{"formula": "CrTiTaO6", "sg": "#102", "xc": "r2SCAN+U", "enthalpy of formation [eV atom⁻¹]": -3.02}
{"formula": "Bi4W2TeO15", "sg": "P1", "xc": "r2SCAN+U", "incompressibility [GPa]": 79}